Calculated properties

[HSE06] barium indate [C2/m, #12], (001) facet, t_film = 11.9 Å: electron affinity (EA) = 3.06 eV
[r2SCAN+D3(BJ)-ATM] K₃OBr [P4/mbm, #127], (100) facet, t_film = 18.2 Å: electron affinity (EA) = 0.61 eV
[PBEsol] Rb₂HgO₂ [I4/mmm, #139], (110) facet, t_film = 8.7 Å: electron affinity (EA) = 1.71 eV
[r2SCAN] ZrPtSe₂Te₂ [Cm, #8], sheet, 1L (remark: doubtful): electron affinity (EA) = 4.72 eV
[HSE06] La₂STe₂ [Cmc2₁, #36], (010) facet, t_film = 8.8 Å: electron affinity (EA) = 2.36 eV
[vdW-DF3-opt2] YTaO4 [Pmn21], (100) surface, 8.9 Å film: electron affinity (EA) = 2.26 eV
[rVV10] SnZnSeTe [P63mc], sheet, 2 layers (remark: doubtful): electron affinity (EA) = 5.37 eV
[PBEsol] AgCdGaTe₃ [Cm, #8], (010) facet, t_film = 4.4 Å: electron affinity (EA) = 3.42 eV
[BEEF-vdW] SrLaAgSTe₂ [Cmcm, #63], (010) facet, t_film = 14.4 Å: electron affinity (EA) = 3.24 eV
[HSE06] In₂Al₃P₂As₃ [Imm2, #44], (100) facet, t_film = 6.1 Å: electron affinity (EA) = 4.67 eV
[r2SCAN] ordered Sn₀.₂₅Si₀.₂₅Ge₀.₅ [Imm2, #44], (110) facet, hydrogen-terminated film, 3.9 Å thick: electron affinity (EA) = 2.69 eV
[r2SCAN] chalcopyrite CuBSe₂, (110) facet, t_film = 5.6 Å: electron affinity (EA) = 4.52 eV
[TASK] Ca2Ti2SnO8 [C2/m], (110) surface, 10.5 Å film: electron affinity (EA) = 2.22 eV
[LDA] CdI2-type calcium iodide [P3̄m1, #164], sheet, 4 monolayers: electron affinity (EA) = 3.25 eV
[HISS+SOC] Ga₃Al₂As₃Sb₂ [Cm, #8], (010) facet, t_film = 4.1 Å: electron affinity (EA) = 3.47 eV
[r2SCAN+D3(BJ)-ATM] indium phosphide [P4₂/mnm, #136], (100) facet, t_film = 14.3 Å: electron affinity (EA) = 4.02 eV [measured: InP (F-43m): electron affinity = 4.3 eV ((100) face, cleaned and annealed surface, UV photoemission)]
[rVV10] molybdenum dichloride dioxide [Cc, #9], sheet, 1L: electron affinity (EA) = 6.03 eV
[HSE06] gallium vanadate [Cmcm, #63], (110) facet, t_film = 4.6 Å: electron affinity (EA) = 5.47 eV
[mTASK] RbBr₂Cl [Cm, #8], (010) facet, t_film = 7.7 Å: electron affinity (EA) = 3.29 eV
[r2SCAN] ordered Cd₀.₂₅Zn₀.₇₅S [Cm, #8], (010) facet, t_film = 7.7 Å: electron affinity (EA) = 3.53 eV
[HSE06] Zr₅Te₄ [I4/m, #87], (001) facet, t_film = 3.8 Å: electron affinity (EA) = 3.46 eV
[HISS] NbSiC₂ [Pmn2₁, #31], (100) facet, t_film = 6.3 Å: electron affinity (EA) = 4.12 eV
[r2SCAN] Sr₂SeBr₂ [R3̄m, #166], sheet, 3 monolayers: electron affinity (EA) = 3.06 eV
[r2SCAN] barium chromate [Cmcm, #63], (100) facet, t_film = 7.7 Å: electron affinity (EA) = 4.47 eV